Simulation summary

[HISS] BaFeS₂O₈ (space group P3̄, no. 147), neutral Cu in an interstitial position, 36-atom cell (remark: doubtful): calculated widest band gap in the vicinity of the Fermi level = 3.711 eV
[HSE] Zr₃Ni₄BiAsSb₂ (space group I222, no. 23): mass per unit volume = 8.005 g cm⁻³, mean distance to the closest neighbouring atom = 2.533 Å, cell parameter a = 5.970 Å, cell parameter along the b axis = 6.099 Å, length of lattice vector c = 11.80 Å, Bi–neighbour distance averaged over the 8 closest atoms = 2.846 Å
[AM05] Rh₁₄CuAl (space group P4/mmm, no. 123), neutral Al on the Rh site (site 4 of 5), 32-atom cell: DOS near E_F (about ±0.4 eV) = 1.251 states/eV per atom
[PET-OMAD-S (machine-learned potential)] BeZnSnGeP₄ (space group I4̄, no. 82): Voigt–Reuss–Hill shear modulus = 45.71 GPa, Young's modulus E in the Hill approximation = 114.6 GPa, elastic stiffness coefficient c11 = 116.7 GPa, elastic stiffness coefficient c12 = 56.02 GPa, elastic stiffness coefficient c13 = 56.97 GPa, elastic stiffness coefficient c33 = 125.5 GPa
[GGA-PBEsol] Rh₅CuAl₆ (space group Immm, no. 71): θ_D^el = 450.1 K
[GGA-PBEsol] FeCo₂Pt, (100)-cut slab, about 7 Å thick: work function φ = 4.85 eV
[r2SCAN+rVV10] BaZrSiO5 (space group C2/c), neutral O vacancy (site 2 of 3), 32-atom cell, from the pure elements: defect formation energy = 6.54 eV
[GGA-PBEsol] Pt₂AgGa₂ (space group P4/mbm, no. 127): DOS near E_F (about ±0.2 eV) = 0.214 states/eV per atom